{"compound": "trigonal VPt₃Se₆Te₂", "space_group": "No. 156", "system": "ε_[112̄0] = -1%, uniaxial", "method": "SCAN+rVV10", "remark": "doubtful: the cells may differ in a second way, such as a distortion that only some of them made, so their differences needn't come from the stated change", "N(E) within ~0.4 eV of E_F [states/eV per atom]": 0.289}
{"compound": "monoclinic KrF₃", "space_group": "No. 14", "method": "SOGGA", "theoretical direct band gap [eV]": 2.625}